Computed values

CoIr (P3̄m1), 2 + 2 superlattice / GGA-PBE / electronic density of states near the Fermi level (within about 0.4 eV): 1.089 states/eV per atom / spin polarisation near the Fermi level: -3.22 % / largest local magnetic moment (spin contribution): 1.639 μ_B
PtAu (Cmmm), 1 + 1 superlattice / GGA-PBEsol / electronic density of states near the Fermi level (within about 0.4 eV): 0.605 states/eV per atom